* CH3N(CH3)CH2CN(CH3)CH3 on the (0001) surface of cobalt: rev-vdW-DF2 shortest N-Co distance (adsorbate N, surface Co) 2.06 Å, shortest C-Co distance (adsorbate C, surface Co) 1.95 Å, longest intra-adsorbate C-N bond length 1.49 Å, intramolecular C–C bond length of the adsorbed species 1.53 Å
* melt-quenched amorphous InGaZnO4 (quench rate 270 K/ps), Zn atom (with a share of the trapped electrons; neighbours O at 1.99, 2.12 and 2.15 Å; nearest metal Zn at 2.50 Å; 1.81 Å from the defect) at an O vacancy holding one H (charge -1; as H on metal; the missing O was bonded to 1 In, 1 Ga and 2 Zn; nearest metals Zn at 1.7 Å, Zn at 1.8 Å, Ga at 1.8 Å, In at 2.6 Å and Zn at 3.3 Å): r2SCAN (remark: such values missed their lab check; a learned potential made the glass; it may ionize in a larger cell; metals trap two of the electrons, and in HSE06 such forms are almost never as stable as charge +1) ⁶⁷Zn quadrupolar coupling constant C_Q -16.5 MHz, electric field gradient asymmetry parameter 0.74
* α-quartz SiO2 (space group P3221), interstitial Cu, net spin 0 μB at charge +1 and 1 μB at charge 0: HISS (remark: one charge is never the lowest (negative U); such values missed their lab check) optical ionization energy (vertical) for electron detrapping from charge 0 4.68 eV, Eem for hole capture at q = 0 (vertical, if radiative) 4.30 eV
* gas-phase dissociative ionization e⁻ + Rh(acac)(CO) → Rh(acac)⁺ + CO + 2 e⁻, acac: acetylacetonato: r²SCAN-D4//ωB97X-D3(BJ) (remark: not checked against measurements) thermochemical threshold Eth(0 K) 9.42 eV